Within r²SCAN molecular dynamics, one impact of a neutral 5 eV Cl atom on single-layer WS2 (incident along the normal, aimed at a point 0.1 Å from the highest W atom, on a line that passes 1.77 Å from S at the top and 1.80 Å from S at the top, slab at 0 K) (remark: one trajectory, not a mean) is found to have a largest depth attained by Cl along the inward normal from the uppermost host atom (negative above it) of -1.14 angstrom, a minimum projectile–S distance along the trajectory of 2.10 angstrom, a minimum projectile–W distance along the trajectory of 2.74 angstrom, a max. recoil energy (target S atoms) of 0.70 eV and a max. recoil energy (target W atoms) of 0.22 eV.